Calculated properties

According to DFT-r2SCAN, Mn₄Co₃Pt (Pmmm) has an elastic constant (C44) of 70.0 GPa, an elastic constant (C55) of 125 GPa and an elastic constant (C66) of 125 GPa.
At the DFT-r2SCAN level, Zr₂TaIr₃ (Immm) shows an elastic constant (C11) of 285 GPa, an elastic constant (C12) of 205 GPa, an elastic constant (C13) of 157 GPa, an elastic constant (C22) of 329 GPa, an elastic constant (C23) of 167 GPa and an elastic constant (C33) of 337 GPa.
At the r2SCAN+rVV10 level, Ba2Al2Bi3 (C2/m) shows an elastic constant (C44) of 16.3 GPa, an elastic constant (C55) of 19.3 GPa, an elastic constant (C66) of 12.2 GPa, an elastic constant (C15) of 4.6 GPa, an elastic constant (C25) of -4.5 GPa and an elastic constant (C35) of -1.2 GPa.
According to DFT-r2SCAN, MnPd₈Pt₂ (C2/m) has an elastic constant (C44) of 94.3 GPa, an elastic constant (C55) of 43.3 GPa, an elastic constant (C66) of 88.3 GPa, an elastic constant (C15) of -17.8 GPa, an elastic constant (C25) of -4.1 GPa and an elastic constant (C35) of 15.6 GPa.
According to DFT-r2SCAN, Ba5In2 (Ibam) has an elastic constant (C11) of 29.5 GPa, an elastic constant (C12) of 9.9 GPa, an elastic constant (C13) of 10.4 GPa, an elastic constant (C22) of 25.9 GPa, an elastic constant (C23) of 8.0 GPa and an elastic constant (C33) of 28.6 GPa.
According to DFT-r2SCAN, YMn₂GeC (Cmcm) has an elastic constant (C44) of 65.5 GPa, an elastic constant (C55) of 91.5 GPa and an elastic constant (C66) of 70.5 GPa.
At the r2SCAN+U level, NaFe₃V₃O₁₂ (P1) shows an elastic constant (C11) of 190 GPa, an elastic constant (C12) of 71.4 GPa, an elastic constant (C13) of 67.5 GPa, an elastic constant (C22) of 140 GPa, an elastic constant (C23) of 55.2 GPa and an elastic constant (C33) of 122 GPa.
At the DFT-r2SCAN level, Ti2MnIr2AgAl2 (P-4m2) shows an elastic constant (C11) of 350 GPa, an elastic constant (C12) of 112 GPa, an elastic constant (C13) of 157 GPa, an elastic constant (C33) of 291 GPa, an elastic constant (C44) of 125 GPa and an elastic constant (C66) of 86.2 GPa.
At the r2SCAN+rVV10 level, PtTe₂S₆ (C2/m) shows an elastic constant (C44) of 4.1 GPa, an elastic constant (C55) of 5.6 GPa, an elastic constant (C66) of 6.2 GPa, an elastic constant (C15) of -0.4 GPa, an elastic constant (C25) of 2.3 GPa and an elastic constant (C35) of 1.8 GPa.
According to DFT-r2SCAN, Zr₄Ru₅Ga (P4/mmm) has an elastic constant (C11) of 356 GPa, an elastic constant (C12) of 111 GPa, an elastic constant (C13) of 112 GPa, an elastic constant (C33) of 379 GPa, an elastic constant (C44) of 68.8 GPa and an elastic constant (C66) of 81.7 GPa.
At the DFT-r2SCAN level, Sc2CoPd (P4/mmm) shows an elastic constant (C11) of 186 GPa, an elastic constant (C12) of 77.8 GPa, an elastic constant (C13) of 73.8 GPa, an elastic constant (C33) of 187 GPa, an elastic constant (C44) of 52.9 GPa and an elastic constant (C66) of 58.8 GPa.
At the DFT-r2SCAN level, Mg₃In₁₃ (P4/mmm) shows an elastic constant (C11) of 57.5 GPa, an elastic constant (C12) of 35.8 GPa, an elastic constant (C13) of 40.4 GPa, an elastic constant (C33) of 50.2 GPa, an elastic constant (C44) of 7.5 GPa and an elastic constant (C66) of 10.7 GPa.
According to r2SCAN+U, Rb₃Ni₂PaO₆ (C2/m) has an elastic constant (C44) of 38.0 GPa, an elastic constant (C55) of 40.1 GPa, an elastic constant (C66) of 39.0 GPa, an elastic constant (C15) of -5.9 GPa, an elastic constant (C25) of 2.9 GPa and an elastic constant (C35) of 0.3 GPa.
According to DFT-r2SCAN, Pd₃S₈ (R3̄) has an elastic constant (C15) of 0.1 GPa.
According to DFT-r2SCAN, BaPdPt₂In₄ (R3̄m) has an elastic constant (C11) of 141 GPa, an elastic constant (C12) of 65.6 GPa, an elastic constant (C13) of 38.2 GPa, an elastic constant (C33) of 79.6 GPa, an elastic constant (C44) of 31.0 GPa and an elastic constant (C14) of -21.1 GPa.
At the DFT-r2SCAN level, LaPdZn₄ (Pmma) shows an elastic constant (C44) of 6.7 GPa, an elastic constant (C55) of 29.6 GPa and an elastic constant (C66) of 50.4 GPa.